Calculated properties

BeCN2 (space group I-4m2) was studied in r2SCAN, where its dE_g/dP equals -22.5 meV/GPa, its calculated dE_g/d ln V equals 2.51 eV, its calculated direct-gap volume deformation potential a_V equals 3.61 eV and its bulk modulus of elasticity equals 111 GPa.